Within PBE0-D3(BJ)//ωB97X-D3(BJ), gaseous SiCpF2 (name: (cyclopentadienyl)difluorosilicon) (remark: not checked against measurements) is found to have a vertical ionization energy of 8.85 eV, an adiabatic ionization energy (AIE) including structural rearrangement of the cation of 6.65 eV, an electron affinity (vertical) of 1.13 eV, an adiabatic EA with rearrangement of the anion of 2.12 eV and a vertical photodetachment energy of the anion in its rearranged form of 2.89 eV.

gaseous Mo(NEt2)4 was studied in PBE0-D3(BJ), where its coordination bond length Mo-N, central atom to ligand equals 1.936 angstrom, its IAO partial charge of the central Mo atom equals 1.10 e and its Bader partial charge on the Mo centre equals 1.89 e.

Within ωB97M-V/SMD//B3LYP-D4 with no outer waters, [RuF₆]3- in aqueous media (S = 1/2 state in an octahedral environment) is found to have a highest occupied molecular orbital (HOMO) energy of -7.393 eV, an energy of the lowest unoccupied molecular orbital (which may be diffuse) of 1.134 eV, an implicit solvation energy of -1890.9 kJ mol⁻¹ and a dipole moment relative to the centre of mass of 0.00 D.

H at a vacancy trap on the Si sublattice of orthorhombic titanium monosilicide (Pnma) (H coordinated by 3 Ti) was studied in r2SCAN+rVV10 on rescaled r2SCAN geometries (remark: not checked against measurements), where its binding energy of interstitial hydrogen to the vacancy excluding ZPE (positive for attraction) equals 1.17 eV and its Eb(H–vacancy) for interstitial H (positive = bound, incl. r²SCAN ZPE) equals 1.17 eV.

electron-impact cracking of MnI(CO)₄ gas to Mn(CO)₄⁺ + I + 2e⁻ was studied in PBE0-D3(BJ)//ωB97X-D3(BJ) (remark: not checked against measurements; a ground state's spin is unsure), where its thermodynamic threshold (T = 0 K) equals 9.79 eV.

Within LDA, Lu-doped zinc-blende GaN (16.7% of cations replaced) (stress-free, Ga₄₀Lu₈N₄₈ SQS supercell, one configuration) (remark: not checked against measurements) is found to have an energy above the wurtzite phase of 34.0 meV per formula unit.

The reaction Al* + 3 F* + 3 H2(g) → Al vacancy + AlH3(g) + 3 HF(g) at a top Al atom (originally bonded to 3 O and 3 F) on fluorinated α-Al₂O₃ (0001) surface with an F coverage of 15.3 nm⁻² (1.37 nm² surface cell) was studied in r2SCAN+rVV10 (remark: this method missed its lab check on which materials etch), where its overall reaction energy per removed atom equals 10.20 eV.

electron-impact ion-pair formation from gas-phase HfOF giving HfF⁺ and O⁻ was studied in ωB97M-V//ωB97X-D3(BJ) (remark: not checked against measurements; spin-contaminated), where its thermodynamic threshold (T = 0 K) equals 12.73 eV.

Within r2SCAN with semicore states, an In atom (bonded to 6 O at 2.11 to 2.42 Å) in amorphous In-Ga-Zn oxide (In:Ga:Zn = 1:1:4) (defect-free, quenched sample 1) (remark: such values missed their lab check, which had only other elements; a learned potential made the glass; the sign means little, as η is near 1) is found to have a C_Q(¹¹⁵In) of -254 MHz.

the three-pulse thermal ALD process for WSi₂ with WF₆ first, SiH₄ second and H₂ third on Si-terminated tetragonal WSi₂(112) (doses: 10 Pa for 2 s then 100 Pa for 10 s then 100 Pa for 10 s, with 5 s purges) was studied in a mean-field microkinetic model on optB88-vdW//rev-vdW-DF2 (worse than guessing on published processes) (remark: this model missed its lab check; some by-products' volatility is assumed; saturation is unsure, as dense layers rebuild the surface; self-limited growth, off the film's composition), where its net Si growth per cycle at 300 °C equals 0.27 atoms/nm² and its net W growth per cycle at 300 °C equals 2.7 atoms/nm².

Within rev-vdW-DF2, CH₃I* → CH₃* + I* on Ru/Si-terminated RuSi(110) with the CsCl structure (remark: not checked against measurements) is found to have a reaction energy with each species adsorbed separately of -0.80 eV.

the SH⁻ + Se DEA channel of gaseous Se(SH) was studied in PBE0-D3(BJ)//ωB97X-D3(BJ) (remark: not checked against measurements), where its thermodynamic threshold (T = 0 K) equals 0.64 eV.

crystalline InGaZnO₄ (R3m) at a substitutional Be doping level of 3.1×10²¹/cm³ (Zn-site fraction 25%) (Ga and Zn ordered into separate layers, periodic impurities in the neutral charge state, lattice vectors from r2SCAN before doping, SOC off) was studied in r2SCAN (remark: not checked against measurements), where its calculated undoped host band gap equals 1.748 eV and its calculated minimum filled-to-empty band gap E_gap of the doped material across the Brillouin-zone sampling points equals 1.945 eV.

An In atom (bonded to 5 O at 2.05 to 2.20 Å) in amorphous InGaZnO₄ (melt-quench model no. 3, without defects) was studied in r2SCAN with semicore states (remark: such values missed their lab check, which had only other elements; a learned potential made the glass), where its C_Q(¹¹⁵In) equals 187 MHz.

the gas-phase reaction ZnFCl → ZnF + Cl was studied in r2SCAN-D4//PBE0-D3(BJ), where its reaction enthalpy for bond cleavage at 298 K equals 424.8 kJ mol⁻¹.

Within r2SCAN-D4//ωB97X-D3(BJ), gaseous RuCl2 (name: ruthenium dichloride) (remark: not checked against measurements) is found to have a vertical ionization energy of 9.69 eV, an IP_ad of 9.43 eV, an electron affinity (vertical) of 2.42 eV, an adiabatic EA of 2.47 eV and a negative-ion vertical detachment energy of 2.55 eV.

Mo(CO)6 adsorbed on a full inhibitor layer of trimethoxy(propyl)silane (bound by Si(nPr)(OMe)3 → SiC5H13O2* + CH2O* + ½ H2; 2.0 per nm²) on bare Mo(110) (1.54 nm² cell) was studied in transition-state theory on optB88-vdW//r2SCAN+rVV10 (remark: not checked against measurements; with estimated vibrations), where its Arrhenius activation energy Ea,des for desorption of the intact molecule, T = 250 °C equals 0.60 eV, its common logarithm of k_des in s⁻¹ for the molecularly adsorbed species leaving intact at 150 °C equals 9.2, its common logarithm of k_des in s⁻¹ for the molecularly adsorbed species leaving intact at 250 °C equals 10.6 and its common logarithm of k_des in s⁻¹ for the molecularly adsorbed species leaving intact at 350 °C equals 11.5.

Within r2SCAN, an ordered alloy with Ga on 1 of 4 In sites in InP (F-43m) (neutral In3GaP4 cell of symmetry P-43m, in shear on (111) along [11-2], other stresses relaxed) is found to have a strain energy at 1.4% shear strain of 0.5 meV per atom, a strain energy at 3.5% shear strain of 2.8 meV per atom, a strain energy at 7% shear strain of 10.6 meV per atom, a strain energy at 10.5% shear strain of 23.0 meV per atom, a strain energy at 14% shear strain of 39.3 meV per atom and a strain energy at 17.5% shear strain of 58.9 meV per atom.

A Nᵢ center in rhombohedral Al₅Mo intermetallic (R3̄c) was studied in RPBE (remark: not checked against measurements), where its formation energy relative to the most stable N site in the extreme Al-rich limit, where a native defect has zero formation energy equals 0.00 eV, its formation energy relative to the most stable N site in the extreme Mo-rich limit, where a native defect has zero formation energy equals 0.00 eV and its E_f − E_f,min for N sites at mid-range chemical potentials equals 0.00 eV.

Within r2SCAN + Boltzmann transport, tetragonal dizirconium silicide (I4/mcm) (remark: this method missed its lab check) is found to have an electron mean free path λ along a at 295 K, from the ρλ product and the phonon-limited resistivity of 9.25 nm, a λc at 295 K, electron mean free path from (ρλ)_c/ρph,c of 9.83 nm, an electron mean free path along [100], weighted by contribution to the current, at 295 K of 9.87 nm and a current-weighted electron mean free path along the c axis at 295 K of 10.9 nm.

a single gas-phase pair of neutral Be and Xe atoms (spin treatment: unrestricted, state: lowest found) was studied in scalar-relativistic r2SCAN, where its ⟨S²⟩ value at R = 0.4 Å equals 2.00, its ⟨S²⟩ value at R = 0.45 Å equals 2.00, its ⟨S²⟩ value at R = 0.5 Å equals 0.10, its ⟨S²⟩ value at R = 0.6 Å equals 2.00, its ⟨S²⟩ value at R = 0.7 Å equals 2.01 and its ⟨S²⟩ value at R = 0.8 Å equals 2.01.

Within r2SCAN, inverse perovskite Ba₃PbO (geometry optimized at the r²SCAN level) (remark: without dispersion, so weakly bound layers or chains may lie too far apart; its Fermi surface is small, so slight doping could change this greatly; it has a gap, or nearly one, in some functional, so may be no metal) is found to have a resistivity–mean free path product, constant-λ approximation of 939 ×10⁻¹⁶ Ω m².

Within RPBE//r2SCAN+rVV10, fluorinated monoclinic ZrO2(001), with 7.5 bridging F per nm², after adsorbing 0.9 HF per nm² (1.07 nm² cell) is found to have a shift of the vacuum level from the unmodified surface, relative to the potential deep in the slab of 0.05 eV.

Within PBE0-D3(BJ)/SMD//B3LYP-D4, the H₃PO₄-aided aqueous reaction of water with the SiO₂ model cluster Si(OH)₃-OSi(OH)F₂ that breaks the Si–O bond (3 added explicit waters, c(etchant) = 1 mol/L, along the associative path) (remark: this method missed its lab check) is found to have a relative Gibbs energy of the pre-reactive complex (25 °C, separated reactants as zero) of -13.2 kJ mol⁻¹, a G(first intermediate, adduct) − G(separated reactants) at 25 °C of 37.7 kJ mol⁻¹, a G(INT2, adduct) − G(separated reactants) at 25 °C of 63.7 kJ mol⁻¹ and a Gibbs free energy of the product complex relative to the separated reactants at 25 °C of 5.4 kJ mol⁻¹.

A Zn atom (with a share of the trapped electrons; neighbours O at 1.93, 2.01 and 2.04 Å; nearest metal Zn at 2.47 Å; 2.51 Å from the defect) at interstitial H (charge -1; as a hydroxyl; nearest metals Ga at 2.3 Å, Zn at 2.4 Å, Zn at 2.5 Å, Ga at 2.6 Å and In at 2.8 Å) in non-crystalline In–Ga–Zn oxide with [In]:[Ga]:[Zn] = 1:1:2 was studied in r2SCAN (remark: not checked against measurements; a learned potential made the glass; metals trap two of the electrons, and in HSE06 such forms are almost never as stable as charge +1; includes a lasting rearrangement of the glass; without the cell's charged background, about 0.2 eV higher per unit of positive charge; with the core hole its sign may differ), where its initial-state Zn 1s core-level shift (CLS) from the mean Zn binding energy in the defect-free film equals 0.88 eV and its Zn 1s binding energy shift in the initial-state approximation, relative to the same atom without the defect equals 0.81 eV.

Within r2SCAN+rVV10, pseudomorphic Rh on Pd(110) (1 monolayer) (remark: the slab's magnetism may be an artefact) is found to have a work function of 4.54 eV, a nearest-neighbor distance from the first layer to substrate Pd of 2.62 angstrom, a first-layer Bader charge per atom of 0.08 e, a top-layer spin magnetic moment per atom (Hirshfeld, absolute value) of 1.57 Bohr magnetons and a surface d-band center vs. EF, top layer of -1.76 eV.

Within HSE06 on r2SCAN+rVV10 geometries, zinc blende GaN with Zn on 12.5% of the cation sites and compensating vacancies on 4.17% of the N sites (stress-free, one quasi-random Ga42Zn6N46 cell) (remark: not checked against measurements) is found to have a VBM relative to wurtzite, aligned at the anions of -0.04 eV and a CBM offset from the wurtzite phase with alignment at the anions of 0.00 eV.

Within r2SCAN, the Σ33 (225)[1-10] symmetric tilt grain boundary in rock-salt MgO (remark: not checked against measurements) is found to have a work of separation into two free surfaces of 2.31 J/m^2.

An O atom (bonded to 1 In, 1 Ga and 1 Zn; 3.58 Å from the defect) at an O vacancy holding two H (charge +2; as one H on metal and a hydroxyl; the missing O was bonded to 2 In and 2 Zn; nearest metals In at 2.2 Å, In at 2.6 Å, Zn at 2.7 Å, Zn at 3.0 Å and In at 3.8 Å) in non-crystalline In–Ga–Zn oxide with [In]:[Ga]:[Zn] = 2:1:2 was studied in LAK on r2SCAN geometries (remark: such values missed their lab check; a learned potential made the glass; the structure isn't a minimum in HSE06), where its C_Q(¹⁷O) equals 4.47 MHz.

A C atom (bonded to 3 H and N; one of 2 alike) of intact adsorbed HNMe2 on (2×2) phase of fcc-site O on Ir(111) at 1/4 ML coverage (coverage 0.98 × 10¹⁴ cm⁻²) was studied in r2SCAN on r2SCAN+rVV10 geometries, where its ground-state q_Bader(C) equals 0.26 e, its Q_Bader of C (final state, incl. core-hole charge) equals -0.81 e and its number of electrons gained by the adsorbate on core-hole formation from Bader analysis, which overestimates the charge transfer equals 0.32.

Within r2SCAN+rVV10, the reaction Si-O + H2O → Si-OH + H-O of one molecule with one Si-O bond in silicon oxycarbide (amorphous, 9 at% C, 0 at% H, model formula Si₄₂C₁₀O₆₄) (at one 1.68 Å bond picked for a low transition state and for a low product, with the attacked Si bonded to 3 O and 1 C, and the leaving O to 2 Si at an angle of 125° to the bond, with the molecule beside it, before it reacts) (remark: the glass is a bond-switching model) is found to have a Si–O distance (attacked atom to leaving atom) of 1.70 angstrom, a d(Si–O) between the attacked atom and the O from the molecule of 3.42 angstrom, an internuclear distance r from the transferred H to the O of the attacking molecule of 0.97 angstrom and an O(leaving)–H(transferred) distance of 3.70 angstrom.

gaseous ZrO(OH) (name: hydroxooxozirconium) was studied in ωB97X-D3(BJ), where its shortest Zr–O bond length (central atom to ligand) equals 1.731 angstrom, its largest Zr–O separation between centre and ligand equals 1.940 angstrom and its angle O-Zr-O equals 110 °.